r2SCAN ΔSCF on r2SCAN+rVV10 geometries run on bare W(110), surface W atom (bonded to H and 10 W, and to Cl of the adsorbate; level with the adsorbate-free surface's top heavy atom) beside reacted HCl (split into Cl (on W) and H (on W)), coverage 0.88 per nm² (remark: its lab check passed, but had no case like this; other products may be lower) finished: W 4f7/2 BE (vs. EF, one-point calibration to experiment) = 31.33 eV, ΔBE(W 4f7/2) vs. the substrate peak = -0.06 eV, initial-state W 4f7/2 chemical shift referenced to the substrate signal = 0.16 eV, final-state contribution to the W 4f7/2 core-level shift relative to the substrate peak = -0.22 eV
ωB97M-V//PBE0-D3(BJ) run on gas-phase reaction Sn(NH2)(NMe2)3 → Sn(NMe2)3 + NH2 (remark: not checked against measurements) finished: BDE_298 = 297.1 kJ/mol, Gibbs free energy change of the reaction at 298 K and 1 bar = 250 kJ/mol, Gibbs free energy change of the reaction at 500 K and 1 bar = 218 kJ/mol, Gibbs free energy change of the reaction at 700 K and 1 bar = 185 kJ/mol
r2SCAN run on a-InGaO (In:Ga = 1:5), O atom (neighbours Ga at 1.85 Å (which has 4 O), Ga at 1.89 Å (3 O), Ga at 1.96 Å (6 O); 3.03 Å from the defect) at an O vacancy (charge +1; the missing O was bonded to 3 Ga; nearest metals Ga at 1.6 Å, Ga at 1.8 Å, Ga at 2.1 Å, Ga at 3.2 Å and Ga at 3.9 Å) (remark: a learned potential made the glass; this form is never the stable one in HSE06) finished: s-orbital spin population in the atom's PAW sphere = 0.005 electrons, p-projected spin density integrated over the atomic PAW sphere = 0.064 electrons
r2SCAN run on beta-N4Si3, sulfur dopant on a nitrogen site (S_{N}), 3-fold Si-coordinated N site, mean distance 1.73 Å, total magnetic moment 0 μB for q = +1 and 1 μB for q = 0 (remark: one charge is never the lowest (negative U); one vibration describes it poorly; such barriers missed their lab check, and real ones can be far lower) finished: classical h⁺ capture barrier (CCD curve crossing, q_initial = 0) = 0.20 eV
PBE0-D3(BJ)//ωB97X-D3(BJ) run on the gas-phase ligand exchange Ta((CH3)3CN)(N(CH3)2)3 + AlH3 → TaH((CH3)3CN)(N(CH3)2)2 + AlH2(N(CH3)2) (remark: not checked against measurements) finished: ΔHTS (298 K, singlet, step 2 of 2, vs. separated reactants) = -122.3 kJ/mol
LAK on r2SCAN geometries run on InGaZnO4 in the amorphous phase, Ga atom (bonded to 4 O; 3.89 Å from the defect) at interstitial H (charge +1; as a hydroxyl; nearest metals Zn at 2.3 Å, Zn at 2.3 Å, Zn at 2.5 Å, In at 2.6 Å and Ga at 2.9 Å) (remark: such values missed their lab check; a learned potential made the glass) finished: ⁷¹Ga quadrupolar coupling constant C_Q = 14.6 MHz
r2SCAN on r2SCAN+rVV10 geometries run on pristine monoclinic HfO2(-111), Hf atom (bonded to 4 N, and to 2 O of the surface) of intact adsorbed Hf(NEtMe)4, θ = 0.76 nm⁻² finished: atoms-in-molecules (AIM) charge on Hf in the ground state = 2.48 e, Bader charge on core-ionised Hf, counting the hole's positive charge = 2.51 e, core-hole-induced increase in the adsorbate's Bader electron count (overestimates CT) = 0.28
harmonic transition-state theory on optB88-vdW//rev-vdW-DF2 run on the reaction SiBrI* → SiI* + Br* on Si-terminated NbSi2(10-12) (remark: the same calculation in rev-vdW-DF2 missed its lab check on barriers) finished: log10 of the forward rate constant in s⁻¹ at 200 °C = 10.9, log10 of the forward rate constant in s⁻¹ at 300 °C = 11.1, log10 of the forward rate constant in s⁻¹ at 400 °C = 11.3
HSE06 on r2SCAN geometries (VASP) run on AlSb (F-43m), Tl on Al's site at the intrinsic stacking fault on (111), charge 0 (remark: not checked against measurements) finished: segregation energy at the site closest to the fault plane (negative = bound) = -0.013 eV
r2SCAN+rVV10//rev-vdW-DF2 run on reaction Mo((CH3)3CN)(NH2)* → Mo((CH3)3CN)(NH)* + H* on Mo/N-terminated β-Mo2N(001) (remark: this method puts whole depositions too far uphill; the program warned about an electronic state) finished: ΔEr (each adsorbed species calculated separately) = 0.02 eV
r2SCAN on r2SCAN+rVV10 geometries run on amorphous SiO2, reaction Si-O + H2 → Si-H + H-O of one molecule with one Si-O bond, at one 1.62 Å bond picked for a low transition state, with the attacked Si bonded to 4 O, and the leaving O to 2 Si at an angle of 132° to the bond (remark: not checked against measurements; a learned potential made the glass) finished: reactant complex energy with respect to the isolated molecule and the empty glass = -0.01 eV
r2SCAN with semicore states run on a-InZnO (In:Zn = 1:1), In atom (bonded to 5 O at 2.10 to 2.21 Å), quenched, defect-free, sample ID 3 (remark: such values missed their lab check, which had only other elements; a learned potential made the glass) finished: ¹¹⁵In quadrupolar coupling constant C_Q = -105 MHz
r2SCAN run on cubic AlRu (Pm-3m, cubic), unsupported 1.12-nm-thick nanosheet with (111) faces, made, 13 atomic layers, Al-terminated on both sides, ordered H adlayer of 6.5 atoms/nm² on the top surface, T = 300 K, transport along [10-1], projected onto atomic spheres finished: G_ads/G_total (ballistic, adsorbed H) = 0.2 %, proportion of the total ballistic conductance G_bal in atomic plane 1 from the top (a plane of aluminum) = 1.4 %, proportion of the total ballistic conductance G_bal in atomic plane 2 from the top (a plane of ruthenium) = 16.9 %, proportion of the total ballistic conductance G_bal in atomic plane 3 from the top (a plane of aluminum) = 0.7 %, proportion of the total ballistic conductance G_bal in atomic plane 4 from the top (a plane of ruthenium) = 15.6 %, proportion of the total ballistic conductance G_bal in atomic plane 5 from the top (a plane of aluminum) = 0.3 %
rev-vdW-DF2 run on tungsten occupying one selenium site in a single layer of 2H-WSe2 in vacuum with both in-plane lattice constants expanded by 2% (remark: not checked against measurements) finished: formation energy when neutral (from bcc W and solid Se) = 5.97 eV, E_f (q = 0, W-rich) = 5.25 eV, E_f (q = 0, Se-rich) = 7.42 eV
r2SCAN-D4//ωB97X-D3(BJ) run on the gas-phase dissociation TaO2F → TaO2 + F (remark: not checked against measurements) finished: BDE(0 K) = 5.98 eV
ωB97M-V//r2SCAN+rVV10 run on bare (-111) surface of monoclinic ZrO2, reaction Zr(OCH3)2* + CH3OH(g) → Zr(OCH3)3* + H* (on O) at a top Zr atom (originally bonded to 6 O), cell area 1.33 nm² (remark: not checked against measurements; a state may be metastable) finished: reaction energy of the ligand's uptake = -1.08 eV
RPBE//rev-vdW-DF2 run on reaction Rh(CH2CHCH2)3(g) + 18 N2O(g) → Rh(s) + 9 CO2(g) + 15/2 H2(g) + 18 N2(g) (remark: this method missed its lab check, putting depositions too far uphill) finished: ΔEel for the reaction = -42.93 eV, reaction free energy at 200 °C with each gas at 1 bar = -55.13 eV, reaction free energy at 300 °C with each gas at 1 bar = -57.23 eV, reaction free energy at 400 °C with each gas at 1 bar = -59.39 eV
r2SCAN+rVV10 run on coherently strained Al on V(100) finished: film strain from lattice mismatch, own FCC (100) reference (+ = tensile, − = compressive) = 5.5 %
RPBE ΔSCF on r2SCAN+rVV10 geometries run on pristine CoSi2(111) terminated by a complete Si–Co–Si triple layer, C atom (bonded to O and 2 C, and to Co of the surface) of intact adsorbed acetylacetone (enol), θ = 0.91 nm⁻² (remark: its lab check passed, but had no case like this) finished: C 1s BE (vs. EF, one-point calibration to experiment) = 285.35 eV
RPBE run on coincidence interface of Al3Sc(111) with Ru(0001), heterointerface cell of 3:13 surface cells at 16.1°, Ru lattice strained to fit by 2.7% and 2.7% (remark: not checked against measurements; an idealized interface) finished: work of cleaving inside the Al3Sc, leaving its interfacial layer attached = 2.12 J m⁻²
PBEsol + Boltzmann transport with a constant mean free path run on hexagonal AsTi (P63/mmc, hexagonal), r2SCAN lattice parameters and atomic positions (remark: the same calculation in r2SCAN missed its lab check) finished: apparent carrier concentration from the magnitude of the mean Hall coefficient at 295 K = 2.65 ×10²² cm⁻³, μ_Hall/ℓ (T = 295 K, MFP ℓ in nm) = 0.954 cm2/V·s
RPBE run on bcc Mo Σ17(530)/[001] symmetric tilt GB with Zn solute atoms, solute coverage of 1.15 nm⁻² (remark: the same calculation in r2SCAN missed its lab check) finished: strongest-binding-site segregation energy, relative to the most stable site in bulk Mo (negative if bound) = -0.43 eV
r2SCAN+rVV10//rev-vdW-DF2 run on reaction [CH3][N]1[SiH]2[N]([CH3])[C]12[CH3]* → cyclo[C(CH3)(NCH3)N(CH3)SiH]* on Ir(111) (remark: the same calculation in rev-vdW-DF2 missed its lab check; a pose with a barely broken bond is lower; it probably has a faster way to split; further bonds break past the saddle; the top lies below the separated reactants or products) finished: Ea from the adsorbed reactant = 0.35 eV
LDA run on antipolar orthorhombic (Pbca) ZrO2 with Ga on 12.5% of the cation sites and Ta on 12.5% of the cation sites, stress-free, one quasi-random Zr24Ga4Ta4O64 cell (remark: not checked against measurements) finished: shortest lattice parameter of the pseudocubic cell = 4.935 Å, intermediate pseudocubic lattice parameter = 4.988 Å, max(apc, bpc, cpc) = 5.154 Å